formula  space group  case  theory  remark  result
a-Ru35Mo65  -  liquid-quenched  DFT (PBEsol)  not fully relaxed; a learned potential made the glass  mass density ρ 10.9 g/cm³
monoclinic (P21/c) Hf0.5Zr0.5O2 with Sr on 3.12% of the cation sites, compensating vacancies on 1.56% of the O sites and uncompensated vacancies on 3.12% of the O sites  -  stress-free, one quasi-random Zr16Hf15SrO61 cell  r²SCAN+rVV10  -  theoretical density 7.781 g/cm³; effective polar phonon frequency 346 cm^-1
tungsten  Im-3m, no. 229  random substitution of tungsten by zinc, defect-to-lattice-site ratio 3.0:100  DFT (PBEsol)  -  calculated density 19.3 g/cm³; volumetric strain with respect to the ideal crystal with an equal number of sites (error bar of at least 0.5 percentage points) -0.4 %
w-GaN with Ca at 18.8% of the metal sites and charge-balancing vacancies at 6.25% of the N sites  -  stress-free, Ga39Ca9N45 SQS supercell, one configuration  r²SCAN+rVV10  -  theoretical density 5.226 g/cm³; effective IR-active phonon frequency for E ⊥ c 484 cm^-1; ω_eff,∥ of the polar phonons (∥ c) 449 cm^-1
P42/nmc tetragonal Hf0.5Zr0.5O2, Na on 6.25% of cation sites, compensating O vacancies on 4.69% of O sites  -  stress-free, Hf15Zr15Na2O61 SQS supercell, one configuration  r²SCAN+rVV10  the tetragonal cell is distorted, and is tetragonal only on average  theoretical density 7.914 g/cm³; effective polar phonon frequency 245 cm^-1
polar orthorhombic (Pca21) ZrO2 with Nd on 6.25% of the cation sites and compensating vacancies on 1.56% of the O sites  -  (111)-oriented film at -2% biaxial strain, single Zr30Nd2O63 special quasirandom structure  r²SCAN+rVV10  -  theoretical density 6.175 g/cm³; effective polar phonon frequency 294 cm^-1
scandium trialuminide  Pm-3m, no. 221  random substitution of scandium by hafnium, defect-to-lattice-site ratio 12.0:100, corresponding to 48% of the scandium positions  DFT (PBEsol)  -  calculated density 4.71 g/cm³; volumetric strain with respect to the ideal crystal with an equal number of sites (error bar of at least 0.5 percentage points) -1.0 %
solid phase of SbBr3  -  molecular crystal in the Pnma structure, primitive cell containing 4 formula units  rev-vdW-DF2  -  crystal density 4.606 g/cm³; smallest unit cell dimension 6.718 angstrom; lattice constant along the cell axis of intermediate length 8.122 angstrom; length of the longest crystallographic axis 9.554 angstrom